First-principles data

| crystal | system | method | remark | ΔE_seg for the lowest-energy segregation site, bulk WSi₂ substitutional reference (negative = attractive) [eV] |
|---|---|---|---|---|
| substitutional Al on W sites at the (103)[010] symmetric tilt grain boundary of C11b-WSi₂ | area per solute atom of 1.00 nm² | RPBE | not checked against measurements | -1.08 |
| Cl on the Si site at the coincidence interface between tetragonal WSi₂(110) and Ti-terminated TiN(111) | solute coverage 1 atom per 0.71 nm², 4:9 coincidence cell, 0.2° rotation, TiN strained 1.2% and 0.4% | r²SCAN | not checked against measurements; an idealized interface, with no sites tried inside the TiN | -1.77 |